Simulation summary

| Crystal | Symmetry | System | Functional | κ_L along the highest-κ direction at 300 K (r2SCAN, BTE) [W/m·K] | Mean κ_lat at 300 K with no phonon–isotope scattering (r2SCAN phonon BTE) [W/m·K] | Relative weight of four-phonon processes in the scattering of heat-conducting phonons at 300 K (r2SCAN Boltzmann transport) [%] | Thermal-conductivity-weighted median phonon mean free path at 300 K from r2SCAN BTE calculations [nm] | Lattice thermal conductivity along the a axis at 300 K from the Boltzmann transport equation with r2SCAN [W/m·K] | κ_ph(300 K) parallel to b from the Peierls–Boltzmann equation at the r²SCAN level [W/m·K] |
|---|---|---|---|---|---|---|---|---|---|
| zinc antimonide ZnSb2 | P21/c | temperature: 300 | r²SCAN+rVV10 | 8.93 | 6.82 | 12.4 | 141.8 | 5.71 | 5.75 |